1. Mg2IrCu3 in R-3m, ion: Cu, by: vacancy, directions: 1: a learned potential (on structures that it relaxed and DFT didn't) migration barrier for Cu by vacancies along the easiest path, by a learned potential 0.31 eV